Task: estimate the DFT (LDA) result for Sr6TeS4Se (C2/m) (remark: doubtful: it includes the strain energy of another functional's geometry).
Answer: E$_{mix}$ (ref. Sr$_6$S$_5$Se and Sr$_6$Te$_5$Se, both C2/m) 26.95 meV per atom